{"formula": "Cu2Bi2ZrO4SeS", "sg": "Cmcm, #63", "xc": "PBEsol", "electron effective mass [m_e]": 0.22}
{"formula": "MnPd2Ni", "sg": "P4/mmm, #123", "xc": "PET-OMat-S (machine-learned potential)", "remark": "not the ground state", "volume [Å³/atom]": 14.1}